Calculated properties

When a lone Ir adatom on 3% biaxially compressed Co(0001) is calculated with transition-state theory on r2SCAN+rVV10 with RPBE's prefactor (remark: not checked against measurements; only a scale, as the barrier is under 3 kT), the surface-diffusion hop rate per path, lowest-barrier direction, 25 °C is 9.9e+11 s⁻¹, the surface-diffusion hop rate per path, lowest-barrier direction, 100 °C is 1.1e+12 s⁻¹, the surface-diffusion hop rate per path, lowest-barrier direction, 250 °C is 1.3e+12 s⁻¹ and the surface-diffusion hop rate per path, lowest-barrier direction, 400 °C is 1.4e+12 s⁻¹.
We ran r²SCAN on one impact of a neutral 35 eV Ar atom on pristine amorphous Al2O3 surface (θ = 0°, aim point 0.1 Å from the topmost Al, impact parameter 0.10 Å to an Al 0.5 Å below the top and 1.69 Å to an O at the top, T = 0 K) (remark: not checked against measurements; one trajectory, not a mean; a learned potential made the glass) and found that its E(relaxed slab) + E(departed species at rest) − E(initial slab) − E(free projectile) is 0.29 eV.
When aqueous-phase scission of the aluminum–arsenic bond in Al(OH)2(H2O)-AsH2 (a molecular model for AlAs) by H3PO4 (with 3 extra explicit water molecules and 1 M etchant, route where the new group first attaches to the metal) is calculated with ωB97M-V/C-PCM//B3LYP-D4 (remark: this method missed its lab check; the change with temperature is unreliable; the metal has fewer neighbors than in many solids, so may react far more easily than its film; the metal may hold too few waters; ωB97M-V's barriers on metals are below measured ones), the base-10 logarithm of the per-bond Eyring rate in s⁻¹ at 80 °C and an etchant concentration of 1 mol L⁻¹ is 4.3 and the base-10 logarithm of the per-bond Eyring rate in s⁻¹ at 160 °C and an etchant concentration of 1 mol L⁻¹ is 5.7.
When the reaction SiHCl* → SiCl* + H* on Si/Ti-terminated C54-TiSi2(131) (axes a < b < c) is calculated with r2SCAN+rVV10//rev-vdW-DF2 (remark: the same calculation in rev-vdW-DF2 missed its lab check; further bonds break past the saddle), the activation energy from the adsorbed reactant is 0.49 eV.